amorphous phase of HfAl2O5, one H2O molecule, at one supercell's bottleneck, with a closest H–O contact of 1.45 Å and its centre 1.72 Å from the nearest atom of the empty host / rev-vdW-DF2 on r²SCAN+rVV10 geometries (remark: not checked against measurements; a learned potential made the glass; bonds of the glass change; for the intact gas, which may also react with the glass; the gas reacts beyond the saddle) / Ea for permeation (highest transition state on the easiest route through the glass vs. the free gas): 2.17 eV / Ea for diffusion (highest transition state on the easiest route through the glass vs. the most stable site): 3.10 eV
zirconium mononitride (space group Fm-3m, #225), aluminum atoms randomly occupying zirconium lattice sites, Zr-site fraction 24%, overall site fraction 12.0/100 / PBEsol / typical spacing from one aluminum atom to the closest other aluminum atom: 3.04 Å / typical dNN(Al→Zr): 3.10 Å / typical dNN(Al→N): 2.06 Å / typical spacing from one zirconium atom to the closest other zirconium atom: 3.13 Å / typical dNN(Zr→N): 2.22 Å / typical spacing from one nitrogen atom to the closest other nitrogen atom: 2.94 Å
bare Rh(111), surface Rh atom (bonded to 9 Rh, and to 2 Si of the adsorbate; 0.2 Å above the adsorbate-free surface's top heavy atom) beside reacted Si2H6 (split into H2Si2 (on Rh) and 4 × H (on Rh)), coverage 1.01 per nm² / PBEsol ΔSCF on r²SCAN+rVV10 geometries (remark: its lab check passed, but had no case like this; other products may be lower) / Rh 3d5/2 core-level binding energy (CLBE, Fermi-level reference, aligned to one measured peak): 307.22 eV / Rh 3d5/2 BE shift from the substrate signal: 0.00 eV
a-InGaZnO (In:Ga:Zn = 4:2:3), In atom (bonded to 5 O; to 6 O without the defect; 2.49 Å from the defect) at an O vacancy holding two H (charge 0; as two H on metals; the missing O was bonded to 3 In and 1 Zn; nearest metals Zn at 2.1 Å, In at 2.2 Å, In at 2.3 Å, In at 2.5 Å and Zn at 3.1 Å) / LAK on r²SCAN geometries (remark: such values missed their lab check, which had only other elements; a learned potential made the glass) / ¹¹⁵In nuclear quadrupole coupling constant (C_Q): 347 MHz
fourth transition state in the aqueous cleavage of the Si-N bond of Si(NH2)2F-NHSiH3 (a cluster model of silicon nitride) by NH3, 3 further explicit waters, etchant at 1 mol/L, associative path; at this point: H transfer / B3LYP-D4/C-PCM / Si–N distance to the leaving group: 1.924 Å / imaginary frequency magnitude: 619 cm⁻¹
cyclo[CCHCHCHCHCH] adsorbed on Si-terminated C49-TiSi2(021) (axes a < c < b) / RPBE//rev-vdW-DF2 (remark: the same calculation in rev-vdW-DF2 missed its lab check) / ΔEf [CH4(g)/H2(g) reference]: 7.44 eV
the reaction Ru(tmm)(CO)3* + O* → Ru(tmm)(CO)2* + CO2* on Ru(10-11), tmm: trimethylenemethane / r²SCAN+rVV10//rev-vdW-DF2 (remark: this method puts whole depositions too far uphill) / ΔE_rxn (species adsorbed separately): 0.39 eV
gas-phase reaction SiCl3(OSiMe3) → SiCl3 + OSiMe3 / r²SCAN-D4//PBE0-D3(BJ) (remark: not checked against measurements) / bond dissociation enthalpy (BDE) at 298 K: 535.7 kJ/mol
Ir(CH2CHCH2)2(CH2CHCH)* dissociation into Ir(CH2CHCH2)2* and CH2CHCH* on Ir(211) / RPBE//rev-vdW-DF2 / activation barrier relative to the adsorbed reactant: 0.14 eV
w-AlN:B with B at 16.7% of cation sites, (0001) growth plane, +2% biaxial strain, disorder represented by a single quasi-random Al40B8N48 supercell / r²SCAN+rVV10 (remark: the same calculation in HSE06 missed its lab check) / calculated energy gap (counting any defect levels): 4.64 eV
Ni(CH3NC(CH3)NCH2)(Me-amd) adsorbed on Al/Ni-terminated NiAl(110), Me-amd: N,N'-dimethylacetamidinate / r²SCAN+rVV10//rev-vdW-DF2 (remark: the same calculation in rev-vdW-DF2 missed its lab check) / ΔE_form (ref. Ni(s), CH4(g), NH3(g), H2(g)): 8.76 eV
WOCl3⁻ + Cl dissociation channel of electron attachment to an isolated WOCl4 molecule / CCSD(T)//ωB97X-D3(BJ) (remark: not checked against measurements; some of this molecule's thresholds have a large triples correction) / Eth (thermochemical, 0 K): 0.45 eV